Calculated properties

pristine Ru(0001), reaction [C2H3N3]* + Ru(tmm)(CO)3 → [C2H3N3]Ru(tmm)(CO)2* + CO (Ru(tmm)(CO)3 = tricarbonyl(trimethylenemethane)ruthenium) at a full inhibitor layer of 1,2,4-triazole (bound by triazole → C2H3N3*; 3.8 per nm²), less one molecule per cell,, A = 1.57 nm² per cell
functional: optB88-vdW//r²SCAN+rVV10
remark: not checked against measurements
reaction energy (from the separated reactants to the adsorbed products): -2.85 eV

bare Mo(110), reaction GaMe3 → GaMe2* + Me* (GaMe3 = trimethylgallium) at a full inhibitor layer of aniline (bound by aniline → C6H6N* + ½ H2; 2.6 per nm²), 1.54 nm² cell
functional: r²SCAN+rVV10
remark: not checked against measurements; the inhibitors move aside, over an unknown barrier
reaction energy (from the separated reactants to the adsorbed products): 0.39 eV